First-principles data

Compound & Symmetry & Method & Result \\
\hline
intermetallic Mg$_{12}$In$_3$Bi & P4/mmm, tetragonal & DFT-r2SCAN & 6p-projected electron count per Bi site in the occupied bands 4.6; occupied Bi 6p band centre relative to E$_F$ -3.27 eV \\
intermetallic Hf$_5$Zn$_3$ & P4/mmm, tetragonal & DFT-r2SCAN & calculated bandgap 0.00 eV \\
barium lanthanum bismuth oxide BaLaBiO$_4$ & Imma, orthorhombic & DFT-r2SCAN & average net Bader charge per Ba atom 1.55 e; average net Bader charge per La atom 2.09 e; average net Bader charge per Bi atom 1.84 e; average net Bader charge per O atom -1.37 e \\
barium gold tin silicide BaAu$_2$SnSi & P4/nmm, tetragonal & DFT-r2SCAN & 5p-projected electron count per Ba site in the occupied bands 6.0; occupied Ba 5p band centre relative to E$_F$ -13.41 eV; 5d-projected electron count per Au site in the occupied bands 9.6; occupied Au 5d band centre relative to E$_F$ -4.99 eV; 5s-projected electron count per Sn site in the occupied bands 1.6; occupied Sn 5s band centre relative to E$_F$ -7.11 eV \\